Within DFT (r2SCAN), Nb2TiWC4 (P3m1, no. 156) is found to have a density of states within about 0.2 eV of the Fermi level of 0.532 states/eV per atom.

Within OFR2, CaLa2RhO6 (R-3, no. 148) ((0001) biaxial strain, ε∥ = -2.25%, ε⊥ = 0) (remark: doubtful: the average over energy may be far from the value at the Fermi level itself, and can even change the other way) is found to have a density of states within about 0.2 eV of the Fermi level of 0.502 states/eV per atom.

Within DFT (r2SCAN), Ti3Fe4Ga (P4/mmm, no. 123) (remark: doubtful: two programs disagree under PBEsol) is found to have a density of states within about 0.2 eV of the Fermi level of 0.413 states/eV per atom.

Ir3Co (I4/mmm, no. 139) was studied in hybrid DFT (HSE06), where its density of states within about 0.2 eV of the Fermi level equals 0.533 states/eV per atom, its spin polarisation near the Fermi level equals -16.69 % and its largest spin moment on one atom equals 2.265 μB.

SnTe3 (P4/nmm, no. 129) was studied in hybrid DFT (HSE06), where its density of states within about 0.2 eV of the Fermi level equals 0.382 states/eV per atom, its shear modulus (Hill average) equals 14.34 GPa, its Young's modulus (Hill average) equals 38.90 GPa, its elastic constant C11 equals 83.37 GPa, its elastic constant C12 equals 60.82 GPa and its elastic constant C13 equals 25.08 GPa.

δ-niobium(III) nitride (keeping the HfN lattice) was studied in DFT (r2SCAN) (remark: doubtful), where its density of states within about 0.2 eV of the Fermi level equals 0.491 states/eV per atom.

Within rMS-RPBEl, CdSiSe (P3m1) (at 1 GPa) is found to have a density of states within about 0.2 eV of the Fermi level of 0.336 states/eV per atom and a mean Fermi velocity of 8.247 10⁵ m/s.

Within DFT-PBEsol, LaYAg3Zn (Cm) (+1% biaxial strain in the (100) plane) is found to have a density of states within about 0.2 eV of the Fermi level of 0.699 states/eV per atom, an energy relative to the unstrained cell of 0.947 meV/atom and a mean in-plane stress, positive in tension of 0.782 GPa.

Y2Ir6B (Fm-3m, no. 225) was studied in hybrid DFT (HSE06), where its density of states within about 0.2 eV of the Fermi level equals 0.336 states/eV per atom.

Cs2RbAgF6 (Fm-3m, no. 225) was studied in DFT-PBEsol (remark: doubtful: a missing or small moment may come from starting with too little spin, or none), where its density of states within about 0.2 eV of the Fermi level equals 0.968 states/eV per atom.

Zr3S4Te2 (C2/m, no. 12) was studied in optB86b-vdW, where its density of states within about 0.2 eV of the Fermi level equals 0.173 states/eV per atom.

Within BEEF-vdW, Y2TeS (P63/mmc, no. 194) is found to have a density of states within about 0.2 eV of the Fermi level of 0.296 states/eV per atom.

Au4Hg3 (Immm, no. 71) was studied in HSEsol, where its density of states within about 0.2 eV of the Fermi level equals 0.251 states/eV per atom.

Within WC, TaCo2Al5 (I4/mmm, no. 139) (P = 6 GPa) is found to have a density of states within about 0.2 eV of the Fermi level of 0.188 states/eV per atom.

InHf3Bi5 (P6/mmm) was studied in hybrid DFT (HSE06) (remark: doubtful), where its density of states within about 0.2 eV of the Fermi level equals 0.428 states/eV per atom.

Within N12, MnPt7 (I4/mmm) (+0.5% uniaxial strain along [110]) is found to have a density of states within about 0.2 eV of the Fermi level of 1.158 states/eV per atom, a spin polarisation near the Fermi level of 21.30 % and a largest spin moment on one atom of 3.569 μB.

Within HSE03, Ti5Mo4 (P-3m1, no. 164) ((10-10) in-plane biaxial strain of +2.4%) is found to have a density of states within about 0.2 eV of the Fermi level of 0.939 states/eV per atom, an energy relative to the unstrained cell of 12.44 meV/atom and a mean in-plane stress, positive in tension of 3.719 GPa.

Within WC, rock-salt GaAs (Fm-3m) is found to have a density of states within about 0.2 eV of the Fermi level of 0.541 states/eV per atom and a mean Fermi velocity of 9.534 10⁵ m/s.

Zr5MnRh4 (P4/mmm) was studied in r2SCAN+rVV10 (remark: doubtful), where its density of states within about 0.2 eV of the Fermi level equals 0.722 states/eV per atom.

Within vdW-DF-cx, Hf4Co (Ibam, no. 72) is found to have a density of states within about 0.2 eV of the Fermi level of 1.135 states/eV per atom.

Within DFT-PBEsol, Ni2Si (Fm-3m) is found to have a density of states within about 0.2 eV of the Fermi level of 0.695 states/eV per atom and a mean Fermi velocity of 4.412 10⁵ m/s.

Within DFT-PBEsol, HfRh5 (Cmmm, no. 65) ((100) in-plane biaxial strain of +3%) is found to have a density of states within about 0.2 eV of the Fermi level of 1.196 states/eV per atom, an energy relative to the unstrained cell of 26.79 meV/atom and a mean in-plane stress, positive in tension of 9.399 GPa.

Y3Pd3CdIn2 (Amm2) was studied in DFT-PBEsol, where its density of states within about 0.2 eV of the Fermi level equals 0.638 states/eV per atom.

Pd5Ag2Te (I4mm, no. 107) was studied in optB86b-vdW, where its density of states within about 0.2 eV of the Fermi level equals 0.495 states/eV per atom.

MnCu5 (Amm2, no. 38) was studied in hybrid DFT (HSE06) (remark: not the ground state), where its density of states within about 0.2 eV of the Fermi level equals 0.238 states/eV per atom, its spin polarisation near the Fermi level equals -6.21 % and its largest spin moment on one atom equals 4.189 μB.

Within hybrid DFT (HSE06), CuAsSe4 (C2/m) (+5.4% shear strain between [100] and [010]) is found to have a density of states within about 0.2 eV of the Fermi level of 0.425 states/eV per atom.

Within r2SCAN-L, BaAlO3 (Pm-3m, no. 221) is found to have a density of states within about 0.2 eV of the Fermi level of 1.000 states/eV per atom.

Within DFT (LDA), CaAgCl6 (R-3m) is found to have a density of states within about 0.2 eV of the Fermi level of 0.249 states/eV per atom.

LiGa3 (Cmmm, no. 65) (keeping the ZnGa3 lattice) was studied in DFT-PBEsol, where its density of states within about 0.2 eV of the Fermi level equals 0.334 states/eV per atom and its mean Fermi velocity equals 11.71 10⁵ m/s.

Within rMS-RPBEl, HfZn7 (Fm-3m, no. 225) is found to have a density of states within about 0.2 eV of the Fermi level of 0.624 states/eV per atom.

AuPTe (Cm, no. 8) was studied in DFT-PBEsol (remark: doubtful: the k-mesh, or the interpolation on it, may be too coarse), where its density of states within about 0.2 eV of the Fermi level equals 0.308 states/eV per atom.

Hf2Cu2GeSiSb2 (P-4m2) was studied in DFT (r2SCAN), where its density of states within about 0.2 eV of the Fermi level equals 0.188 states/eV per atom, its shear modulus (Hill average) equals 53.80 GPa, its Young's modulus (Hill average) equals 138.8 GPa, its elastic constant C11 equals 194.7 GPa, its elastic constant C12 equals 81.42 GPa and its elastic constant C13 equals 81.96 GPa.